β-Si3N4(0001) with 6.0 NH2 and 6.0 NH per nm², band of the N-H stretch of weakly hydrogen-bonded NH bonded to two Si (3 modes per cell) at the reacting site before the step N-H* + HfBr4 → N-HfBr3* + HBr, 1.5 nm² cell by GGA-PBEsol (remark: such values missed their lab check in r2SCAN+rVV10) → intensity-weighted centroid of the harmonic frequencies 3161 cm^-1
α-cristobalite SiO2(101) with 4.9 single silanols per nm², band of the O-H stretch of weakly hydrogen-bonded OH bonded to Hf and Si (one mode per cell) at the reacting site after the step O-Hf(OMe)3* + H2S → O-Hf(OMe)2(SH)* + MeOH (earlier: Hf(OMe)4 monomer binds at O-H and loses OMe as MeOH), 1.6 nm² cell by GGA-PBEsol (remark: such values missed their lab check in r2SCAN+rVV10; the product may have lower forms) → harmonic vibrational wavenumber ν̃ 3315 cm^-1
Ru(0001) with no preadsorbed species, band of the rock of CH3 bonded to three Ru (the lower in wavenumber of 2 such; one mode per cell) at the reacting site after the step SiMe3* → SiMe2* + Me* (earlier: SiMe3(NMe2) dissociates at its bond to NMe2), A_cell = 1.0 nm² by rev-vdW-DF2 (remark: such values missed their lab check in r2SCAN+rVV10; the product may have lower forms) → harmonic vibrational wavenumber ν̃ 426 cm^-1
bare Ge(100), with buckled dimers (p(2×2)), band of the rock of CH3 bonded to C (mixed with the N-C stretch of CH2 bonded to C and N; C-C stretch of CH3 bonded to C; the 2nd highest in wavenumber of 3 such; one mode per cell) at the reacting site after the step Hf(NEtMe)4 → Hf(NEtMe)3* + NEtMe*, 1.3 nm² cell by rev-vdW-DF2 (remark: the product may have lower forms) → harmonic vibrational wavenumber ν̃ 866 cm^-1